- alpha-CsHF2 in I4/mcm, (100) surface, 6.1 Å film: r2SCAN meta-GGA calculated bandgap 7.32 eV
- PtSnS2Se2 in #6, sheet, 2 monolayers: HSE06@PBE calculated bandgap 1.53 eV
- Sb2NbVO10 in #6: revPBE calculated bandgap 1.02 eV
- Al2Co in #164: GGA-PBEsol calculated bandgap 0.00 eV
- GeSi2 (100) in #119, 7.9 Å slab, dangling bonds saturated with H: HSE06 hybrid DFT calculated bandgap 1.93 eV
- BiSbTe3 in #160: r2SCAN+rVV10 calculated bandgap 0.24 eV
- tin monophosphide (100) in #107, 9.5 Å thick film: RPBE calculated bandgap 0.00 eV
- SrCaTi2O6, (100) film, about 8 Å thick, with Se for the outermost O: PBE0+D3(BJ) calculated bandgap 2.53 eV